Calculated properties

crystal & symmetry & system & method & remark & isotropic ¹⁷⁷Hf hyperfine coupling a [MHz] & axial ¹⁷⁷Hf hyperfine coupling b (A∥ = a + 2b) [MHz] \\
\hline
HfO2 & Pca21 & N on O's site next to interstitial H, charge -1, spin 1/2, on the O site with 3 Hf at a mean 2.10 Å, about C1 symmetry, nucleus: Hf with 6 O at 2.03 to 2.25 Å and 1 N at 2.17 Å, 3.53 Å from the atom with the most spin & HSE & hardly checked against measurements for such a metal; this charge is never the stable one; the electron may be partly the host's own; the orbital term is left out, and may be large; the isotropic part lacks core polarization & 17.1 & 0.40 \\